Computed values

Compound, Symmetry, System, Method, Remark, Result, measured
hexagonal Laves phase HfAl₂, -, +1% isotropic strain within the (0001) plane, DFT-r2SCAN, -, strain perpendicular to the (0001) plane -0.505 %, -
monoclinic CdCuW₂O₈ (cadmium copper tungsten oxide), No. 3, -, DFT-PBEsol, -, ⟨d⟩ from the Cu site to its 6 NNs 2.119 angstrom, -
tetragonal LaCo₂B₂ (lanthanum cobalt boride), No. 139, -, revTPSS, -, electronic DOS in a window of about ±0.2 eV centered on the Fermi energy 0.444 states/eV per atom, -
AgBi3, Pm-3m, -, MACE-MPA-0 (machine-learned potential), -, B0 46 GPa, -
rhombohedral LaYGa₂O₆ (lanthanum yttrium gallium oxide), No. 155, P = 15 GPa, DFT-PBE, -, length of lattice vector a 5.421 angstrom; lattice parameter c 12.88 angstrom; mass density 7.038 g/cm3; average nearest-neighbor distance 2.011 angstrom; shortest bond length from Ga to its first coordination sphere 1.937 angstrom; distance from gallium to the furthest atom in its first coordination sphere 1.958 angstrom, -
orthorhombic SnGePb₁₄, No. 38, -, DFT-r2SCAN, doubtful: it includes the strain energy of another functional's geometry, formation energy 0.2 eV atom⁻¹, -
orthorhombic Pb₂TiZrO₆ (lead titanium zirconium oxide), No. 25, -, SevenNet-0 (machine-learned potential), -, formation energy -2.4 eV atom⁻¹, -
w-BN, -, "uniaxial ε_[11-20] = -3%, ε⊥ = 0", DFT-PBEsol, -, minimum optical phonon frequency ω_min at the Γ point (imaginary modes negative) 468.6 cm^-1; ε∞ (isotropic average) 4.631, "unstrained BN (cubic, F-43m): electronic permittivity = 4.5 (300 K)"